First-principles data

bond-switching model of amorphous SiO$_2$ at normal density, reaction Si-O + HCl → Si-Cl + H-O of one molecule with one Si-O bond, at one 1.62 Å bond picked as typical, with the attacked Si bonded to 4 O, and the leaving O to 2 Si at an angle of 156° to the bond by PBE0-D3(BJ) on r²SCAN+rVV10 geometries (remark: the same calculation in r2SCAN+rVV10 missed its lab check on reaction energies; the glass is a bond-switching model; the attacked bond doesn't fully break) → net reaction energy E$_{rxn}$ (reference: molecule in vacuum and empty glass matrix, negative values favorable) 1.21 eV
β-Si3N4(0001) with 6.0 NH2 and 6.0 NH per nm², etch step (*N)2Si(OH)2 + H2O(g) + H2O(g) → (*N)Si(OH)3 + *NH + H2O(g) (H2O breaking the Si-N back bond, with a second H2O as the proton's relay; once the site has reacted with 1 H2O; the site also has a dative bond to *NH2), 1.50 nm² cell by r²SCAN+rVV10 (remark: not checked against measurements; includes the relief of any strain from the step before; other bonds change too) → net energy change from isolated reactants to isolated products -1.17 eV, reaction energy from separated reactants to adsorbed products -1.96 eV